Simulation summary

When monoclinic Gd₂Si₂O₇ (space group No. 12) (at 10 GPa) is calculated with HSE06, the calculated bandgap is 6.41 eV.

When cubic In₄AuNi₃ (space group No. 229) is calculated with r2SCAN (remark: without LO-TO splitting), the ω_max(Γ) is 196 cm⁻¹.